{"formula": "amorphous Ta₂O₅ with 4.7×10¹⁴ OH/cm²", "case": "reaction O-[C5H13O2Si]* + HfCl4 → O-HfCl3* + [C5H13O2Si]Cl at a full inhibitor layer of trimethoxy(propyl)silane (bound by Si(nPr)(OMe)3 + H* → SiC5H13O2* + CH4O; 1.6 per nm²), less one molecule per cell,, 1.27 nm² cell", "xc": "r²SCAN+rVV10", "remark": "one patch of a glass that a learned potential made; the slab has a lower form", "reacting Si-Cl distance at the transition state [Å]": 2.38, "reacting Hf-O distance at the transition state [Å]": 2.17, "reacting Si-O distance at the transition state [Å]": 1.82, "reacting Hf-Cl distance at the transition state [Å]": 3.03}
{"formula": "β-Si₃N₄(0001) with mixed OH/NH termination (6.0 and 6.0 groups per nm², respectively)", "case": "reaction O-[C3H9Si]* + HfCl4 → O-HfCl3* + [C3H9Si]Cl at a full inhibitor layer of (dimethylamino)trimethylsilane (bound by SiMe3(NMe2) + H* → SiC3H9* + C2H7N; 2.0 per nm²), less one molecule per cell,, 1.50 nm² cell", "xc": "r²SCAN+rVV10", "remark": "the slab has a lower form", "reacting Si-Cl distance at the transition state [Å]": 2.50, "reacting Hf-O distance at the transition state [Å]": 2.18, "reacting Si-O distance at the transition state [Å]": 2.26, "reacting Hf-Cl distance at the transition state [Å]": 2.60}
{"formula": "hydroxylated m-ZrO₂(-111) surface (4.5 bridging OH/nm²)", "case": "reaction O-[C4H12NSi]* + HfCl4 → O-HfCl3* + [C4H12NSi]Cl* at a full inhibitor layer of bis(dimethylamino)dimethylsilane (bound by SiMe2(NMe2)2 + H* → SiC4H12N* + C2H7N; 2.3 per nm²), less one molecule per cell,, 1.33 nm² cell", "xc": "r²SCAN+rVV10", "reacting Si-Cl distance at the transition state [Å]": 2.20, "reacting Hf-O distance at the transition state [Å]": 1.95, "reacting Si-O distance at the transition state [Å]": 2.14, "reacting Hf-Cl distance at the transition state [Å]": 2.78}
{"formula": "amorphous SiO₂ with 4.1×10¹⁴ OH/cm²", "case": "reaction O-[C6H15Si]* + HfCl4 → O-HfCl3* + [C6H15Si]Cl at a full inhibitor layer of butyl(dimethylamino)dimethylsilane (bound by SiMe2(nBu)(NMe2) + H* → SiC6H15* + C2H7N; 2.1 per nm²), 1.45 nm² cell", "xc": "r²SCAN+rVV10", "remark": "one patch of a glass that a learned potential made; the slab has a lower form", "reacting Si-Cl distance at the transition state [Å]": 2.53, "reacting Hf-O distance at the transition state [Å]": 2.18, "reacting Si-O distance at the transition state [Å]": 2.23, "reacting Hf-Cl distance at the transition state [Å]": 2.51}